Simulation summary

We ran DFT (r2SCAN) on Pd9Ti2Mg (P4/mmm) and found that its Ti 3d PDOS at E_F (states/eV/Ti atom) is 0.68 and its Pd 4d PDOS at E_F (states/eV/Pd atom) is 0.45.

When NiDyGe2 (Immm) is calculated with DFT (r2SCAN), the reflectivity for light of wavelength 450 nm is 45 %, the reflectivity for light of wavelength 550 nm is 50 %, the reflectivity for light of wavelength 633 nm is 50 % and the reflectivity for light of wavelength 650 nm is 50 %.